First-principles data

* Sn impurity at the Σ5 (310)[001] symmetric tilt grain boundary in face-centered cubic Au, substituting for Au 1.1 Å from the boundary plane, one solute atom per 0.54 nm²: r²SCAN (remark: this method missed its lab check) impurity segregation energy with respect to the substitutional position in bulk Au (negative = attractive) -0.43 eV